r2SCAN+rVV10 gives Np₃CrRb₃Se₈ (No. 166) a Cr 3d projected DOS at the Fermi level (states/eV per Cr atom) of 0.011, a Np 6d projected DOS at the Fermi level (states/eV per Np atom) of 0.073, a Np 5f projected DOS at the Fermi level (states/eV per Np atom) of 0.61 and a Se 4p projected DOS at the Fermi level (states/eV per Se atom) of 0.067.